Simulation summary

KScRu2O6 [P4/mmm] by r²SCAN → a-axis length 3.935 Å, length of lattice vector c 7.432 Å, ρ_calc 5.513 g/cm^3, mean distance to the closest neighbouring atom 2.069 Å, smallest first-neighbour distance of potassium 2.783 Å, longest K–neighbour distance in the first coordination sphere 2.964 Å
CuPN2 [I-42d], -2.4% [001] uniaxial strain by WC → m_e* 0.40 m_0
ilmenite-type ZnTiO3 [R-3], +1% (0001) biaxial strain by PBEsol+DMFT → highest long-lived on-site d-electron moment in the paramagnetic (PM) phase 0.040 μ_B, max. instantaneous d moment 1.168 μ_B
In2CoSn [F-43m] by GGA-PBEsol → theoretical bandgap energy 0.0 eV
HfZrO4 [P-4m2], +2.4% biaxial strain in the (001) plane by r²SCAN → elastic strain energy 22.22 meV per atom, average in-plane stress (tensile positive) 13.42 GPa
SnO [Cmce] by mBEEF → m_h* (harmonic average over directions) 0.789 m_0
Pd6NiAg [P4/mmm], +1% uniaxial strain along [001], other dimensions held by GGA-PBEsol → mean distance to the closest neighbouring atom 2.691 Å, smallest first-neighbour distance of nickel 2.677 Å, longest Ni–neighbour distance in the first coordination sphere 2.730 Å
TiSiO4 [Pmmm] by rigid-ion Morse (force field) → isotropic shear modulus μ (Hill approximation) 128.3 GPa, polycrystalline Young's modulus (Hill) 331.4 GPa, VRH Poisson's ratio 0.291, longitudinal wave speed c_L in a polycrystal 10.28 km s⁻¹, shear sound speed (polycrystalline) 5.577 km s⁻¹, Θ_D (elastic) 878.1 K